| compound | space group | case | functional | remark | energy of substitution [eV] |
|---|---|---|---|---|---|
| La6Sn2Te3S | P-1 | Hf substituting for La (next to 2 S, 1 Sn and 3 Te), 1 in 18 | PET-MAD-S 1.6 (machine-learned potential) | - | 3.04 |
| ordered Ge₀.₂Si₀.₈ | I4₁/a, no. 88 | Ge-site Sb (Sb_Ge), 1 of 8 replaced | r²SCAN+SOC | - | 1.06 |
| RuSi₄P₄ | P1, no. 1 | Si-site Sn (Sn_Si) (site 2 of 4), 1 of 16 replaced | DFT (LDA) | doubtful: it includes the strain energy of another functional's geometry | 0.88 |
| FeMn₂GeN | I4/mcm, no. 140 | Ge-site Sn (Sn_Ge), 1 of 8 replaced | DFT-PBEsol | doubtful | 0.91 |
| K₃NO₃ | I4cm, no. 108 | O-site S (S_O) (6-fold site), 1 of 12 replaced | DFT (LDA) | doubtful: it includes the strain energy of another functional's geometry | 1.06 |
| Cu₆Mg₆Ca | C2/m, no. 12 | Cu-site Fe (Fe_Cu) (site 2 of 2), 1 of 12 replaced | optB88-vdW | doubtful: it includes the strain energy of another functional's geometry | 0.87 |
| chalcopyrite-type CuPN₂ | - | P-site In (In_P), 1 of 8 replaced | DFT-r2SCAN | doubtful | 3.14 |
| A15 Mo3Pt | Pm-3n | Mn substituting for Mo, 1 in 24 | DFT-HSE06 | doubtful | 0.00 |
| AgFe₂S₃ | Cmce, no. 64 | S-site Bi (Bi_S) (4-fold site), 1 of 12 replaced | r²SCAN+rVV10 | doubtful: it includes the strain energy of another functional's geometry | -2.39 |
| Cu₂LaGeSi | I4mm, no. 107 | Si-site As (As_Si), 1 of 5 replaced | r²SCAN+SOC | doubtful: it includes the strain energy of another functional's geometry | -0.48 |
| Mn₃B₂O₆ | Pnnm, no. 58 | O-site Se (Se_O) (site 1 of 2), 1 of 24 replaced | r²SCAN+rVV10 | not the ground state | 5.27 |
| ordered In₀.₂₅Ga₀.₅Al₀.₂₅Sb | I-42m, no. 121 | Al-site Si (Si_Al), 1 of 5 replaced | DFT-r2SCAN | doubtful | 1.33 |
| Rh3AuZn4 | Pmmm | Ni substituting for Zn (next to 4 Au and 4 Rh), 1 in 16 | DFT-PBEsol | - | 1.18 |
| K4Cu2SbBi | Amm2 | Si substituting for Sb, 1 in 4 | DFT-PBEsol | - | 1.79 |
| Zr₂HfSe₃Te₃ | - | Te-site Sb (Sb_Te) (site 3 of 3) in a sheet, 1 of 9 replaced | DFT-HSE06 | doubtful: it includes the strain energy of another functional's geometry | 1.70 |
| Sc₄ZnC₂Bi | P-6m2, no. 187 | Sc-site Lu (Lu_Sc) (site 2 of 2), 1 of 16 replaced | DFT-HSE06 | doubtful: it includes the strain energy of another functional's geometry | 0.23 |
| NbTiCN | I4₁md, no. 109 | Nb-site Mo (Mo_Nb), 1 of 8 replaced | DFT-PBEsol | - | 1.48 |
| Al₆Fe | Cmcm, no. 63 | Al-site Na (Na_Al) (site 2 of 3), 1 of 24 replaced | PET-MAD-S 1.6 (machine-learned potential) | - | 1.50 |
| CdI2-type ZrTe₂ | - | Zr-site Ag (Ag_Zr), 1 of 9 replaced | rVV10 | - | 3.52 |
| Al₂Ta₃C | P4₁32, no. 213 | Al-site Na (Na_Al), 1 of 8 replaced | DFT-r2SCAN | - | 3.30 |
| NiIr₃ | P4/mmm, no. 123 | Ni-site Pd (Pd_Ni), 1 of 8 replaced | TM | doubtful: it includes the strain energy of another functional's geometry | 0.56 |
| In₃Au₄Sb₃Bi₂ | Cm, no. 8 | Bi-site Pb (Pb_Bi) (next to 4 Au and 6 Sb), 1 of 6 replaced | DFT-PBEsol | - | -0.08 |
| Tl₂TeCl₂Br₄ | C2/m, no. 12 | Tl-site Pb (Pb_Tl), 1 of 8 replaced | DFT-PBEsol | - | 0.91 |
| cristobalite-type GeO₂ | P4₁2₁2, no. 92 | Ge-site Ag (Ag_Ge), 1 of 8 replaced | r²SCAN+rVV10 | - | 8.27 |